WMo3Se8 in P-6m2, -3% isotropic strain within the (0001) plane / GW (G0W0@r²SCAN) / theoretical band gap: 1.38 eV
PbCd2SeTe2 in P3m1, 0.5 GPa / hybrid DFT (HSE06) / theoretical smallest direct gap: 1.130 eV / hole mass (harmonic mean over directions): 0.359 m_e
V3MoC4 in I4/mmm / HISS (remark: doubtful: it includes the strain energy of another functional's geometry) / energy relative to the P4/mmm order: -4.408 meV/atom
Fe3Mn2Ni in C2/m, 9 GPa / r²SCAN-L / density of states within about 0.2 eV of the Fermi level: 0.996 states/eV per atom / spin polarisation near the Fermi level: -8.12 % / largest spin moment on one atom: 1.640 μB